Relaxed structures from a DFT study of Ge on C's site at the perfect 60° dislocation in C (Fd-3m)

They can include metastable forms and reference structures, such as a clean host or a free molecule. Learned potentials proposed many of the starting structures, and made any amorphous part.

The defect in the dipole's cell (C575Ge), relaxed in r2SCAN:
576
Lattice="12.0139 -12.4428 -0.6618 14.2418 12.4428 0.4701 0 0 10.0687" pbc="T T T"
C 17 0.284 -0.059
C 12.984 -10.641 0.022
C 14.511 -10.135 0.041
C 10.177 -2.405 0.029
C 14.485 -2.36 0.023
C 11.552 -1.854 -0.009
C 15.906 -1.817 0.029
C 15.656 -0.283 -0.049
C 10.154 -10.104 0.055
C 10.253 -8.563 0.095
C 14.616 -8.584 0.074
C 11.711 -8.052 0.079
C 16.134 -8.089 0.107
C 11.744 -6.51 0.089
C 16.151 -6.506 0.114
C 8.887 -6.012 0.146
C 13.194 -5.989 0.081
C 8.873 -4.509 0.13
C 13.159 -4.439 0.065
C 17.613 -4.366 0.138
C 10.269 -3.952 0.08
C 14.597 -3.911 0.065
C 7.424 -2.12 0.14
C 7.454 -6.494 0.218
C 17.643 -5.975 0.154
C 19.116 -3.784 0.184
C 19.05 -2.16 0.168
C 7.206 -0.682 0.197
C 6.021 -4.042 0.325
C 20.82 -1.671 0.317
C 4.587 -4.467 0.393
C 6.043 -2.586 0.358
C 25.505 -0.262 0.428
C 21.16 -0.138 0.376
C 22.688 0.305 0.432
C 3.332 -1.865 0.521
C 22.937 1.855 0.541
C 3.573 -0.314 0.63
C 0.765 0.256 0.634
C 5.084 0.118 0.694
C 20.238 2.553 0.739
C 20.238 4.026 0.742
C 21.675 4.458 0.668
C 5.442 1.66 0.754
C 18.811 6.493 0.843
C 7.199 2.147 0.905
C 7.139 3.774 0.884
C 8.64 4.353 0.931
C 17.38 4.528 0.936
C 8.613 5.965 0.914
C 17.365 6.024 0.927
C 10.328 1.779 1.045
C 11.752 2.331 1.048
C 11.649 3.891 1.003
C 15.984 3.936 0.979
C 13.09 4.422 1.001
C 13.06 5.977 0.984
C 10.106 6.496 0.953
C 14.512 6.499 0.973
C 14.55 8.044 0.983
C 10.125 8.079 0.959
C 11.646 8.575 0.991
C 16.009 8.559 0.966
C 11.756 10.127 1.023
C 16.114 10.098 1.005
C 13.285 10.635 1.04
C 9.232 -0.342 1.146
C 10.583 0.22 1.133
C 14.666 1.835 1.099
C 18.918 1.996 1.137
C 16.036 2.37 1.056
C 13.506 -0.274 1.187
C 14.895 0.264 1.178
C 19.119 0.597 1.167
C 10.82 -10.629 1.292
C 12.307 -10.117 1.292
C 12.414 -8.57 1.326
C 13.901 -8.059 1.333
C 13.929 -6.504 1.342
C 10.998 -4.457 1.339
C 15.367 -4.416 1.343
C 12.413 -3.923 1.316
C 12.307 -2.369 1.271
C 16.73 -2.3 1.33
C 9.446 -1.922 1.284
C 13.71 -1.835 1.257
C 17.889 -0.156 1.255
C 9.565 -8.036 1.376
C 9.596 -6.517 1.389
C 18.393 -6.505 1.439
C 11.026 -5.995 1.356
C 15.404 -5.985 1.358
C 8.168 -4.052 1.416
C 16.835 -3.865 1.367
C 8.13 -2.585 1.358
C 18.211 -1.692 1.36
C 6.733 -6.005 1.519
C 6.738 -4.529 1.531
C 19.876 -4.32 1.477
C 21.409 -3.825 1.547
C 21.494 -2.253 1.581
C 23.092 -1.778 1.628
C 3.891 -3.938 1.69
C 3.961 -2.422 1.738
C 5.365 -2.011 1.701
C 23.334 -0.236 1.68
C 24.851 0.266 1.7
C 20.549 0.489 1.655
C 22.308 2.408 1.847
C 7.131 -0.624 1.897
C 5.664 -0.497 1.934
C 1.423 -0.273 1.884
C 2.946 0.226 1.909
C 20.902 1.984 1.893
C 22.369 3.929 1.889
C 3.179 1.768 1.96
C 4.773 2.239 2.009
C 4.852 3.813 2.04
C 6.381 4.309 2.11
C 19.525 4.509 2.053
C 19.528 5.99 2.061
C 7.864 6.495 2.147
C 8.035 1.68 2.227
C 9.417 3.85 2.22
C 18.11 4.006 2.182
C 10.884 4.401 2.242
C 15.253 4.444 2.24
C 10.851 5.974 2.226
C 15.229 5.987 2.224
C 12.328 6.493 2.24
C 16.658 6.526 2.193
C 12.361 8.049 2.248
C 16.693 8.037 2.205
C 8.339 0.148 2.303
C 12.522 1.814 2.338
C 16.824 1.882 2.322
C 9.514 2.281 2.261
C 13.92 2.35 2.325
C 18.166 2.484 2.304
C 13.833 3.909 2.268
C 13.849 8.562 2.253
C 13.963 10.11 2.287
C 15.454 10.624 2.288
C 11.342 -0.293 2.427
C 12.729 0.25 2.414
C 12.985 -10.641 2.539
C 14.493 -2.345 2.541
C 11.552 -1.855 2.514
C 15.925 -1.795 2.548
C 15.702 -0.24 2.475
C 17.094 0.333 2.469
C 10.161 -10.103 2.573
C 14.509 -10.133 2.558
C 10.257 -8.56 2.611
C 14.616 -8.583 2.591
C 11.714 -8.05 2.596
C 16.134 -8.088 2.624
C 11.746 -6.507 2.606
C 16.151 -6.506 2.631
C 13.197 -5.987 2.598
C 13.162 -4.434 2.582
C 10.269 -3.954 2.603
C 14.602 -3.904 2.583
C 10.178 -2.407 2.551
C 7.385 -2.043 2.57
C 7.453 -6.499 2.737
C 8.888 -6.016 2.671
C 17.643 -5.975 2.672
C 8.874 -4.518 2.657
C 17.613 -4.367 2.655
C 19.116 -3.785 2.702
C 19.052 -2.162 2.684
C 6.021 -4.025 2.836
C 20.811 -1.674 2.835
C 4.587 -4.461 2.906
C 6.04 -2.551 2.86
C 25.51 -0.262 2.945
C 21.132 -0.137 2.897
C 22.69 0.307 2.948
C 3.339 -1.865 3.044
C 22.948 1.858 3.059
C 3.598 -0.32 3.163
C 5.185 0.119 3.231
C 0.763 0.256 3.151
C 20.231 2.542 3.246
C 21.678 4.455 3.187
C 5.475 1.661 3.276
C 20.243 4.017 3.258
C 7.194 2.141 3.422
C 7.141 3.773 3.404
C 8.64 4.353 3.449
C 17.381 4.514 3.436
C 8.614 5.964 3.431
C 17.37 6.014 3.423
C 18.809 6.493 3.355
C 11.647 3.889 3.52
C 15.985 3.943 3.494
C 13.089 4.422 3.518
C 13.059 5.977 3.501
C 10.106 6.495 3.471
C 14.512 6.499 3.491
C 14.55 8.044 3.501
C 10.127 8.077 3.477
C 11.647 8.573 3.508
C 16.009 8.559 3.485
C 11.761 10.124 3.541
C 16.116 10.099 3.528
C 10.536 0.219 3.638
C 10.316 1.775 3.561
C 14.69 1.84 3.593
C 18.876 2.037 3.56
C 11.746 2.327 3.566
C 16.068 2.392 3.553
C 13.287 10.634 3.557
C 9.143 -0.363 3.655
C 13.511 -0.267 3.695
C 14.899 0.276 3.683
C 10.828 -10.628 3.808
C 12.311 -10.116 3.81
C 12.417 -8.569 3.844
C 12.416 -3.921 3.833
C 12.311 -2.366 3.787
C 16.733 -2.295 3.845
C 9.427 -1.908 3.793
C 13.714 -1.829 3.772
C 17.911 -0.162 3.807
C 13.902 -8.058 3.851
C 9.571 -8.035 3.892
C 9.6 -6.519 3.906
C 13.93 -6.503 3.86
C 11.029 -5.994 3.873
C 15.405 -5.984 3.876
C 11.001 -4.456 3.856
C 15.368 -4.413 3.86
C 8.149 -4.013 3.918
C 16.835 -3.862 3.884
C 8.094 -2.5 3.859
C 18.216 -1.694 3.88
C 18.393 -6.504 3.956
C 6.734 -5.997 4.03
C 6.735 -4.518 4.042
C 19.877 -4.32 3.994
C 21.411 -3.825 4.063
C 21.498 -2.254 4.096
C 23.097 -1.779 4.142
C 3.9 -3.936 4.206
C 5.409 -2.004 4.226
C 23.341 -0.237 4.194
C 24.856 0.266 4.215
C 20.613 0.488 4.171
C 19.133 0.61 4.202
C 3.982 -2.417 4.259
C 1.42 -0.271 4.396
C 2.936 0.227 4.418
C 20.911 2.005 4.396
C 22.317 2.418 4.356
C 22.377 3.935 4.404
C 5.76 -0.531 4.513
C 3.178 1.769 4.471
C 4.774 2.242 4.522
C 4.852 3.815 4.556
C 6.381 4.311 4.626
C 19.525 4.524 4.559
C 19.529 5.999 4.572
C 18.13 2.581 4.733
C 9.414 3.847 4.738
C 18.092 4.049 4.675
C 10.85 5.972 4.743
C 15.231 5.987 4.74
C 7.864 6.495 4.664
C 16.664 6.514 4.704
C 16.698 8.034 4.718
C 8.033 1.657 4.756
C 12.529 1.815 4.847
C 16.808 1.912 4.816
C 9.511 2.273 4.779
C 13.935 2.354 4.832
C 13.836 3.91 4.784
C 10.883 4.4 4.76
C 15.255 4.446 4.757
C 12.327 6.493 4.757
C 12.36 8.049 4.766
C 13.848 8.562 4.77
C 13.962 10.11 4.804
C 15.45 10.625 4.804
C 11.342 -0.292 4.935
C 8.392 0.106 4.891
C 12.732 0.253 4.92
C 11.552 -1.852 5.026
C 15.665 -0.232 4.973
C 17.022 0.331 4.96
C 12.987 -10.641 5.058
C 10.166 -10.102 5.086
C 14.512 -10.135 5.076
C 10.26 -8.56 5.128
C 14.617 -8.583 5.109
C 16.135 -8.088 5.142
C 11.716 -8.049 5.113
C 11.748 -6.506 5.124
C 16.152 -6.505 5.148
C 13.198 -5.986 5.115
C 13.163 -4.433 5.099
C 10.269 -3.95 5.114
C 14.603 -3.902 5.099
C 10.177 -2.404 5.063
C 14.493 -2.343 5.057
C 15.919 -1.79 5.06
C 8.889 -6.009 5.179
C 17.643 -5.974 5.189
C 8.874 -4.508 5.163
C 17.614 -4.364 5.172
C 19.118 -3.783 5.22
C 19.053 -2.159 5.199
C 7.423 -2.121 5.174
C 7.205 -0.682 5.231
C 7.456 -6.49 5.25
C 20.831 -1.668 5.348
C 4.585 -4.469 5.425
C 6.019 -4.043 5.358
C 6.042 -2.588 5.392
C 21.193 -0.128 5.405
C 25.511 -0.262 5.465
C 22.708 0.306 5.466
C 3.332 -1.864 5.554
C 22.958 1.86 5.567
C 3.573 -0.313 5.664
C 5.084 0.118 5.728
C 0.768 0.256 5.67
C 20.235 2.584 5.722
C 21.683 4.468 5.697
C 5.442 1.66 5.788
C 20.25 4.041 5.761
C 19.061 0.674 5.894
C 7.198 2.147 5.939
C 18.843 2.121 5.917
C 7.138 3.774 5.918
C 8.614 5.964 5.948
C 17.371 6.012 5.944
C 18.808 6.489 5.872
C 11.648 3.891 6.036
C 15.985 3.944 6.016
C 8.64 4.353 5.966
C 13.089 4.424 6.034
C 17.383 4.51 5.958
C 13.059 5.978 6.017
C 10.106 6.495 5.988
C 14.511 6.5 6.006
C 14.549 8.045 6.017
C 10.127 8.077 5.995
C 11.647 8.574 6.026
C 16.008 8.562 5.997
C 16.113 10.1 6.038
C 10.326 1.779 6.077
C 14.69 1.842 6.107
C 11.75 2.332 6.079
C 16.069 2.395 6.067
C 11.759 10.125 6.059
C 13.288 10.634 6.076
C 9.231 -0.342 6.18
C 13.508 -0.266 6.216
C 17.865 -0.113 6.247
C 10.582 0.221 6.166
C 14.898 0.28 6.2
C 10.823 -10.628 6.326
C 12.309 -10.116 6.328
C 12.415 -3.92 6.349
C 12.31 -2.365 6.304
C 9.446 -1.921 6.318
C 13.714 -1.827 6.289
C 12.416 -8.569 6.361
C 13.902 -8.057 6.368
C 9.569 -8.033 6.407
C 9.598 -6.514 6.422
C 13.93 -6.502 6.377
C 11.028 -5.993 6.389
C 15.406 -5.982 6.392
C 11 -4.454 6.373
C 15.37 -4.41 6.376
C 8.168 -4.05 6.45
C 16.839 -3.857 6.399
C 8.13 -2.584 6.392
C 16.736 -2.284 6.36
C 18.22 -1.667 6.383
C 18.393 -6.505 6.473
C 19.876 -4.32 6.511
C 6.736 -6.001 6.55
C 6.739 -4.526 6.564
C 21.409 -3.824 6.58
C 21.493 -2.251 6.613
C 20.526 0.525 6.609
C 3.892 -3.936 6.721
C 5.365 -2.01 6.735
C 23.093 -1.777 6.662
C 23.339 -0.234 6.713
C 24.854 0.267 6.736
C 3.961 -2.421 6.771
C 22.317 2.413 6.848
C 7.131 -0.623 6.931
C 1.424 -0.273 6.92
C 2.946 0.226 6.944
C 20.908 2.002 6.866
C 22.375 3.934 6.914
C 5.664 -0.496 6.968
C 3.18 1.768 6.995
C 4.773 2.239 7.044
C 4.852 3.813 7.075
C 6.381 4.309 7.144
C 19.531 4.516 7.074
C 19.53 5.996 7.091
C 18.165 2.501 7.194
C 18.113 4.019 7.192
C 7.864 6.495 7.181
C 16.656 6.533 7.211
C 16.692 8.041 7.23
C 8.339 0.149 7.337
C 8.035 1.68 7.261
C 16.821 1.894 7.329
C 9.514 2.282 7.294
C 13.918 2.354 7.34
C 9.417 3.85 7.254
C 13.831 3.911 7.299
C 10.884 4.402 7.277
C 15.251 4.447 7.274
C 10.851 5.973 7.26
C 15.228 5.991 7.256
C 12.328 6.493 7.274
C 12.361 8.049 7.283
C 13.849 8.562 7.288
C 13.963 10.11 7.323
C 15.454 10.624 7.323
C 12.728 0.251 7.443
C 12.521 1.816 7.36
C 11.553 -1.854 7.547
C 11.342 -0.292 7.459
C 15.698 -0.233 7.493
C 17.085 0.348 7.473
C 12.983 -10.641 7.575
C 10.154 -10.103 7.604
C 14.509 -10.133 7.593
C 10.254 -8.561 7.645
C 14.616 -8.583 7.626
C 11.712 -8.05 7.63
C 11.746 -6.507 7.64
C 13.197 -5.986 7.632
C 13.162 -4.433 7.616
C 10.27 -3.953 7.636
C 14.603 -3.901 7.615
C 10.179 -2.406 7.585
C 14.495 -2.342 7.573
C 7.386 -2.041 7.604
C 15.927 -1.789 7.577
C 16.134 -8.087 7.659
C 16.151 -6.505 7.665
C 8.89 -6.015 7.704
C 17.643 -5.974 7.705
C 8.876 -4.516 7.691
C 17.614 -4.363 7.688
C 19.116 -3.782 7.733
C 19.058 -2.151 7.715
C 7.457 -6.495 7.769
C 4.59 -4.456 7.938
C 6.024 -4.021 7.869
C 6.042 -2.549 7.894
C 20.797 -1.667 7.858
C 21.101 -0.126 7.899
C 25.508 -0.261 7.981
C 22.677 0.313 7.968
C 3.34 -1.865 8.078
C 22.934 1.859 8.081
C 3.599 -0.32 8.198
C 0.762 0.256 8.187
C 20.292 2.533 8.194
C 21.681 4.458 8.216
C 5.185 0.119 8.266
C 5.475 1.661 8.311
C 19.009 1.923 8.259
C 20.252 4.017 8.272
C 7.141 3.773 8.438
C 17.374 4.558 8.447
C 17.362 6.041 8.434
C 18.813 6.502 8.383
C 7.195 2.141 8.457
C 15.981 3.947 8.53
C 8.64 4.353 8.483
C 8.614 5.965 8.466
C 13.059 5.977 8.535
C 10.106 6.495 8.505
C 14.512 6.5 8.525
C 14.55 8.044 8.536
C 10.126 8.078 8.511
C 11.646 8.574 8.543
C 16.01 8.559 8.518
C 10.317 1.776 8.594
C 14.66 1.839 8.602
C 11.748 2.328 8.597
C 16.029 2.376 8.571
C 11.647 3.889 8.554
C 13.089 4.422 8.552
C 11.758 10.125 8.575
C 16.117 10.098 8.561
C 13.286 10.634 8.593
C 9.144 -0.362 8.689
C 13.508 -0.272 8.726
C 10.537 0.22 8.672
C 14.893 0.267 8.708
C 10.816 -10.629 8.843
C 12.305 -10.117 8.844
C 12.309 -2.369 8.82
C 9.428 -1.906 8.827
C 13.712 -1.834 8.805
C 17.895 -0.16 8.816
C 12.413 -8.57 8.878
C 13.9 -8.059 8.885
C 9.565 -8.039 8.928
C 9.597 -6.522 8.941
C 13.929 -6.504 8.894
C 11.027 -5.997 8.907
C 15.405 -5.985 8.909
C 11 -4.458 8.89
C 15.367 -4.415 8.893
C 12.415 -3.923 8.867
C 16.836 -3.863 8.916
C 8.096 -2.497 8.893
C 16.731 -2.297 8.879
C 18.217 -1.691 8.913
C 19.123 0.616 8.934
C 18.393 -6.504 8.99
C 19.876 -4.318 9.027
C 8.152 -4.008 8.952
C 6.746 -5.983 9.064
C 6.742 -4.51 9.077
C 21.408 -3.822 9.096
C 21.49 -2.247 9.128
C 3.9 -3.936 9.241
C 23.088 -1.775 9.174
C 23.322 -0.234 9.223
C 24.846 0.268 9.248
C 20.57 0.483 9.201
C 3.983 -2.417 9.294
C 5.41 -2.003 9.261
C 1.42 -0.272 9.431
C 20.89 1.987 9.417
C 22.299 2.408 9.391
C 22.366 3.929 9.439
C 5.761 -0.531 9.547
C 2.936 0.227 9.453
C 3.177 1.769 9.506
C 4.774 2.242 9.557
C 4.852 3.815 9.59
C 19.543 4.558 9.591
C 19.553 6.022 9.604
Ge 18.167 2.498 9.732
C 18.095 4.234 9.687
C 6.381 4.311 9.66
C 7.864 6.496 9.698
C 16.661 6.519 9.739
C 8.034 1.658 9.79
C 9.513 2.273 9.813
C 9.415 3.847 9.772
C 13.834 3.909 9.819
C 10.883 4.399 9.794
C 15.254 4.445 9.792
C 10.85 5.973 9.777
C 15.231 5.988 9.775
C 12.328 6.493 9.792
C 12.36 8.049 9.8
C 16.698 8.035 9.754
C 13.848 8.562 9.805
C 13.961 10.11 9.839
C 15.45 10.624 9.839
C 8.393 0.106 9.925
C 12.527 1.814 9.882
C 16.608 1.782 9.868
C 13.927 2.353 9.866
C 11.343 -0.294 9.97
C 12.733 0.251 9.955
